Calculated properties

amorphous SiO2 with 4.1 OH/nm², band of the O-H stretch of hydrogen-bonded OH bonded to Si (one mode per cell) at the reacting site before the step O-H* + (O)2MoCl3* → (O)3MoCl2* + HCl (earlier: MoCl5 binds at O-H and loses Cl as HCl, then the grafted group loses Cl as HCl to another O-H), 1.5 nm² cell | PBEsol (remark: such values missed their lab check in r2SCAN+rVV10; one small patch, and a learned potential made the glass) | harmonic frequency 3370 1/cm
elementary step HCOOH(ad) → CHOH(ad) + O(ad) on acac-modified Mo(321) (ligand density 1.8 nm⁻²), 1.67 nm² cell, acac: acetylacetonate | harmonic transition-state theory on rev-vdW-DF2 (remark: this method missed its lab check on clean surfaces' barriers; the layer has a lower arrangement that the search missed; any barrier to entering the layer is left out) | decadic logarithm of the reactive sticking coefficient at 300 °C in the absence of blocking by the layer 0.0
reaction Ti(CH3)2Cp2* + H* → Ti(CH3)2(Cp)* + CpH* on Si-terminated TiSi(210) (axes b < c < a) | RPBE//rev-vdW-DF2 (remark: the path may rise further; only an estimate, as no saddle converged) | E_act vs. separately adsorbed reactants 1.43 eV
hydroxylated monoclinic ZrO2 (001) with a bridging OH density of 7.5 nm⁻², reaction O-H* + WF6 → O-WF5* + HF (first ligand exchange), 1.07 nm² cell | transition-state theory on RPBE//r²SCAN+rVV10 (remark: r2SCAN+rVV10 missed its lab check on barriers) | decadic logarithm of the rate of passage over the barrier (s⁻¹ per empty site) starting from gas at 1 Torr and 200 °C -14.2 | decadic logarithm of the rate of passage over the barrier (s⁻¹ per empty site) starting from gas at 1 Torr and 300 °C -11.7 | decadic logarithm of the rate of passage over the barrier (s⁻¹ per empty site) starting from gas at 1 Torr and 400 °C -10.0
Si at the Σ9 symmetric tilt GB in fcc Cu with boundary plane (114) and tilt axis [1-10], substituting for Cu, 3.69 solute atoms per nm² | r2SCAN (remark: a lower structure may exist) | shortest Si-Cu contact 2.37 Å | closest Si-Si approach 2.53 Å | q_Bader(Si solute) 0.13 e | segregation-induced normal expansion of the grain boundary, relative to the undecorated boundary 0.03 Å
B1 MgO, Pt_Mg defect, charge -1, spin 1/2, about D4h symmetry, nucleus: Pt with 6 O at 2.24 to 2.45 Å, part of the defect and with the most spin | PBEsol on HSE06 geometries (remark: transition-metal guests' couplings missed their lab check; much of the isotropic part may be the PAW potential's error; the orbital term is left out, and may be large) | isotropic hfcc for ¹⁹⁵Pt -1939 MHz
pseudomorphic Cu film on the bare cubic TaN(100) surface | rev-vdW-DF2 (remark: the same calculation in r2SCAN+rVV10 missed its lab check on wetting; includes a change of the substrate itself; a soft, vacancy-free slab, unlike the real crystal) | layer-resolved formation energy per atom, ML 3, relative to unstrained bulk metal 0.24 eV
amorphous In-Ga-Zn-O (In:Ga:Zn = 10:1:1), Ga atom (bonded to 4 O; to 5 O without the defect; 3.51 Å from the defect) at interstitial H (charge -1; as a hydroxyl; nearest metals Zn at 2.5 Å, In at 2.6 Å, In at 2.8 Å, In at 2.9 Å and In at 3.3 Å) | r2SCAN (remark: not checked against measurements; a learned potential made the glass; it may ionize in a larger cell; metals trap two of the electrons, and in HSE06 such forms are almost never as stable as charge +1; without the cell's charged background, about 0.2 eV higher per unit of positive charge; with the core hole its sign may differ) | ΔEB(Ga 1s, initial state) with respect to the pristine-film Ga average 0.09 eV | initial-state Ga 1s core-level shift (CLS) from the same atom's binding energy in the pristine structure -0.06 eV
clean (010) face of orthorhombic NiSi (Pnma, shortest axis b), N atom (bonded to C and Ta) of intact adsorbed Ta(NtBu)(NEt2)3, coverage 0.44 per nm² | r²SCAN on r²SCAN+rVV10 geometries (remark: the thin slab distorts; the surface is metastable, as it has a lower form) | Bader charge on N in the ground state -1.23 e
the gas-phase abstraction Mo(PhEt)2 + CH3 → Mo(cyclo[C(CHCH3)CHCHCHCHCH])(PhEt) + CH4, PhEt: ethylbenzene | ωB97M-V//ωB97X-D3(BJ) (remark: this method missed its lab check on activation energies) | 298 K activation enthalpy for the doublet channel measured from the separated-reactant asymptote 42.2 kJ mol⁻¹
reaction Ti(CH3)2Cp2* → Ti(CH3)2(Cp)* + (Cp)* on Si-terminated C54-TiSi2(111) precovered with 2.8 (Cp) per nm², 1.82 nm² cell | harmonic transition-state theory on optB88-vdW//rev-vdW-DF2 (remark: the same calculation in rev-vdW-DF2 missed its lab check on clean surfaces' barriers; may be too fast, as any rise to the separated fragments isn't counted) | log10 of the forward rate constant in s⁻¹ at 200 °C -10.3 | log10 of the forward rate constant in s⁻¹ at 300 °C -6.3 | log10 of the forward rate constant in s⁻¹ at 400 °C -3.5 | decadic logarithm of the reactive sticking coefficient at 300 °C in the absence of blocking by the layer -15.6
cubic Ni (Fm-3m, #225), freestanding 0.69 nm thick membrane with (100) surface orientation, made, 4 atomic layers | RPBE on rescaled PBEsol geometries (remark: not checked against measurements) | energy per atom relative to the bulk crystal at 0 K 0.386 eV per atom | excess energy per unit nominal surface area at 0 K 1.96 J m⁻²
monoclinic Ga2O3, Zn_Ga-H_i associate, on the Ga site with 4 O neighbours at a mean 1.84 Å, net spin 1 μB at charge +1 and 0 μB at charge 0 | HISS (remark: the host also self-traps holes; such barriers missed their lab check, and real ones can be far lower) | classical barrier for hole capture at charge state 0 (configuration-coordinate diagram) 0.00 eV | Eb (Marcus), hole capture, q = 0 0.01 eV
encounter complex for gas-phase conversion of TaF5 and In(CH3)3 into Ta(CH3)F4 and In(CH3)2F by ligand exchange, singlet | ωB97X-D3(BJ) | In–F separation for the bond created by the reaction 2.62 Å | Mayer bond index of the In-F bond that the reaction creates 0.06
hydroxyl-covered monoclinic HfO2(001) with 7.6 bridged OH groups per nm², band of the skeletal bend at Si bonded to three C and O (mixed with the rock of CH3 bonded to Si; one mode per cell) at the reacting site after the step O-H* + SiMe3(NMe2) → O-SiMe3* + HNMe2, 1.1 nm² cell | PBEsol (remark: not checked against measurements; the product may have lower forms; less sure, as it couples to atoms that were held) | per-cell infrared absorption intensity for light polarized normal to the surface 1.1 km/mol
amorphous In-Ga-Zn-O (In:Ga:Zn = 3:2:1), H atom (neighbours Zn at 1.63 Å (which has 3 O), Ga at 1.78 Å (4 O); nearest O at 2.48 and 2.54 Å; H at 1.60 Å) at an O vacancy holding two H (charge +2; as one H on metal and a hydroxyl; the missing O was bonded to 1 In, 1 Ga and 1 Zn; nearest metals Zn at 1.9 Å, Ga at 1.9 Å, In at 2.3 Å, Ga at 3.3 Å and In at 3.7 Å) | r2SCAN (remark: such values missed their lab check, which had only other elements; a learned potential made the glass) | NQCC C_Q for ²H 0.076 MHz | quadrupolar asymmetry parameter ηQ 0.27
GaAl7N8 (Cm), C on N's site, an ordered alloy, on the 2a site with 3 Al + 1 Ga neighbours at a mean 1.91 Å | DD-RSH-CAM (remark: a charge may not be stable; this method missed its lab check) | trap level Et − Ev (+4/+3) 0.63 eV | trap depth Ec − Et (+4/+3) 5.35 eV
Mn_Al at the CSL interface between NiAl(110) and bilayer graphene, one solute atom per 1.04 nm², matched at 9:20 surface cells, rotated by 30°, graphene strained by 0.8% and -1.2% | RPBE+D4 (remark: not checked against measurements; an idealized interface, with no sites tried inside the graphene) | min E_seg vs. substitutional solute in bulk NiAl (E_seg < 0: segregation favored) -0.03 eV
N diffusion into the stepped Rh(211) surface, the most weakly bound atom of an adsorbed layer of 9.9 N atoms/nm² (7 per cell), with the others left on the surface, from its most stable site up to 2.15 Å deep to that 2.15 to 4.3 Å deep | BEEF-vdW on rescaled rev-vdW-DF2 geometries (remark: not checked against measurements; a whole plane shifted sideways, so it may depend on the slab's size) | overall classical barrier height (ZPE excluded) 1.21 eV
aqueous cleavage of the Si-H bond of SiH2(NH2)-H (a cluster model of hydrogen-rich nitride or polysilazane) by HF, 3 further explicit waters, etchant at 1 mol/L, associative path | ωB97M-V/SMD//B3LYP-D4 (remark: this method missed its lab check; probably overstates the barrier, as another protonated group would leave first) | overall free-energy barrier ΔG‡ (25 °C, largest climb from the reactants or any earlier minimum) 102.8 kJ mol⁻¹ | lg(k/s⁻¹) per bond from Eyring theory at 25 °C and c(etchant) = 1 mol/L -5.2 | log_10 of the second-order transition-state theory rate constant per bond in M⁻¹ s⁻¹ (25 °C, dilute limit) 3.2
bare RuAl(110), ordered monolayer of the carboxylic acid C12H22O2 (R-COOH → RCOO* + ½ H2, R = undec-10-enyl), 5.32 molecules per nm², 2 per cell | rev-vdW-DF2 (remark: this kind of calculation missed its lab check; r2SCAN+rVV10's magnetism here may be an artefact) | monolayer thickness (top atom of the uncoated surface to top atom of the molecules, excluding H) 15.1 Å
amorphous GaZnO_x (Ga/Zn = 5/1), Zn atom (bonded to 5 O at 1.92 to 2.22 Å), defect-free, quenched sample 3 | r2SCAN (remark: such values missed their lab check; a learned potential made the glass) | QCC C_Q for Zn-67 -19.7 MHz | quadrupolar asymmetry parameter ηQ 0.44
amorphous In-Ga-Zn oxide (In:Ga:Zn = 5:1:3), Ga atom (bonded to 4 O; 3.34 Å from the defect) at an O vacancy (charge +2; the missing O was bonded to 2 In and 1 Ga; nearest metals In at 1.4 Å, In at 2.5 Å, Zn at 2.9 Å, Ga at 3.0 Å and Zn at 3.3 Å) | r2SCAN (remark: not checked against measurements; a learned potential made the glass; includes a lasting rearrangement of the glass; without the cell's charged background, about 0.2 eV higher per unit of positive charge; with the core hole its sign may differ) | ΔEB(Ga 1s, initial state) with respect to the pristine-film Ga average 0.16 eV | initial-state Ga 1s core-level shift (CLS) from the same atom's binding energy in the pristine structure -0.32 eV
clean (110) surface of InP, surface In atom (bonded to 3 P, and to N of the adsorbate; 2.4 Å below the adsorbate-free surface's top heavy atom) beside reacted NF3 (split into N (on In and P), 2 × F (on P) and F (on In)), coverage 0.68 per nm² | PBEsol ΔSCF on r²SCAN+rVV10 geometries (remark: its lab check passed, but had no case like this; other products may be lower) | In 3d5/2 core-level shift with respect to the substrate line 0.19 eV
gaseous SiF(NH2), name: amidofluorosilicon | binary-encounter-Bethe (BEB) theory on G0W0 levels//ωB97X-D3(BJ) (remark: not checked against measurements) | total electron-impact ionization cross section Q_ion(10 eV) 0.0256 Å² | total electron-impact ionization cross section Q_ion(12 eV) 0.417 Å² | total electron-impact ionization cross section Q_ion(15 eV) 1.12 Å² | total electron-impact ionization cross section Q_ion(20 eV) 2.50 Å² | total electron-impact ionization cross section Q_ion(30 eV) 4.62 Å² | total electron-impact ionization cross section Q_ion(50 eV) 6.43 Å²
interfacial Mg at coincident Ru(0001)/TaN(0001) (WC type, Ta-terminated), substituting on the most open Ru site, one solute atom per 1.01 nm², matched at 16:13 surface cells, rotated by 13.9°, TaN strained by 2.2% and 2.2% | r2SCAN (remark: not checked against measurements; an idealized interface, with no sites tried inside the TaN) | impurity segregation energy with respect to the substitutional position in bulk Ru (negative = attractive) -0.27 eV
anatase TiO2:Nd (2 Nd replacing Ti, 1 O vacancy, 16-formula-unit cell), lowest arrangement found, stress-free, space group P1 | r²SCAN+rVV10 (remark: not checked against measurements; the anatase cell is partly reconstructed; functionals give different space groups) | largest deviation of Ti from its ideal lattice site 0.58 Å
wurtzite AlN (P63mc), B on Al's site next to Be on Al's site, charge -1, atom: B with 4 N at 1.62 to 1.73 Å, part of the defect | HSE06 ΔSCF on r²SCAN geometries (remark: such values missed their lab check, which had only other elements) | B 1s core-level shift with respect to B_Al in the 0 charge state -0.65 eV
amorphous In-Ga-Zn-O (In:Ga:Zn = 1:1:4), Zn atom (neighbours O at 1.95, 2.00, 2.00 and 2.13 Å; H at 1.86 Å; nearest metal Zn at 2.95 Å; 1.86 Å from the defect) at interstitial H (charge -1; as H on metal; nearest metals Zn at 1.9 Å, In at 1.9 Å, Zn at 2.2 Å, Zn at 2.5 Å and Zn at 3.2 Å) | r²SCAN ΔSCF (remark: not checked against measurements; a learned potential made the glass; usually not the lowest form at this charge; includes a lasting rearrangement of the glass; without the cell's charged background, about 0.2 eV higher per unit of positive charge) | Zn 2p chemical shift in binding energy, referenced to the average of all Zn sites in the defect-free film -0.24 eV
Si(110) with a single hydrogen atom chemisorbed on each first-layer silicon atom, etch step (*Si)(*SiH)Si(OH)2 + H2O(g) → (*SiH)Si(OH)3 + *SiH (H2O breaking the Si-Si back bond; once the site has reacted with 1 H2O), 1.25 nm² cell | transition-state theory on rev-vdW-DF2//r²SCAN+rVV10 (remark: r2SCAN+rVV10 missed its lab check on barriers) | log base 10 of the number of barrier crossings per second per open site from the gas at 25 °C and 1 Torr -8.8 | log base 10 of the number of barrier crossings per second per open site from the gas at 250 °C and 1 Torr -3.8 | log base 10 of the number of barrier crossings per second per open site from the gas at 600 °C and 1 Torr -1.0 | log10 of the rate constant in s⁻¹ for passage from the adsorbed state through the TS at 25 °C -5.6 | log10 of the rate constant in s⁻¹ for passage from the adsorbed state through the TS at 250 °C 2.4 | log10 of the rate constant in s⁻¹ for passage from the adsorbed state through the TS at 600 °C 6.6
α-Ge, Ru_Ge defect, at the measured lattice, charge -1, spin 1/2, about C3v symmetry, nucleus: Ge with 4 Ge at 2.45 Å, 6.23 Å from the atom with the most spin, mean of 3 alike | DD-PBE0 on HSE06 geometries (remark: sensitive to the k-mesh; rough, as it's sensitive to the k-mesh; the isotropic part lacks core polarization) | isotropic ⁷³Ge hyperfine constant -24.6 MHz | anisotropic ⁷³Ge hyperfine coupling constant b (A∥ = a + 2b) -0.82 MHz
amorphous In-Ga-Zn oxide (In:Ga:Zn = 3:1:1), O atom (bonded to 3 In; 2.87 Å from the defect) at an O vacancy holding two H (charge 0; as two H on metals; the missing O was bonded to 1 In and 2 Ga; nearest metals Ga at 2.0 Å, Ga at 2.2 Å, In at 2.7 Å, In at 3.4 Å and In at 3.6 Å) | HSE06 on r²SCAN geometries (remark: such values missed their lab check; a learned potential made the glass) | C_Q(¹⁷O) 3.83 MHz